r2SCAN+U gives tetragonal CoMnCrO4 in P4_122 a hydrostatic pressure coefficient of the energy gap of -2.4 meV/GPa, a calculated volume deformation potential of the band gap aV of 0.43 eV, a calculated aV (lowest direct gap) of 0.44 eV, a normalized volume derivative of the magnetic moment, (V/M)(dM/dV) of 0.25 and an incompressibility K of 183 GPa.
r2SCAN+U predicts that trigonal SrMnF6 in P-31c has a hydrostatic pressure coefficient of the energy gap of -5.3 meV/GPa, a calculated volume deformation potential of the band gap aV of 0.10 eV, a calculated aV (lowest direct gap) of 0.06 eV, a normalized volume derivative of the magnetic moment, (V/M)(dM/dV) of 0.02 and an incompressibility K of 17.9 GPa.
DFT-r2SCAN gives tetragonal MgBeSi2P4 in I-4 a hydrostatic pressure coefficient of the energy gap of -26.1 meV/GPa, a calculated volume deformation potential of the band gap aV of 2.30 eV, a calculated aV (lowest direct gap) of 2.30 eV and an incompressibility K of 88.0 GPa.
DFT-r2SCAN gives KIn5S8 in C2/m a hydrostatic pressure coefficient of the energy gap of 80.2 meV/GPa, a calculated volume deformation potential of the band gap aV of -3.37 eV, a calculated aV (lowest direct gap) of -5.05 eV and an incompressibility K of 42.1 GPa.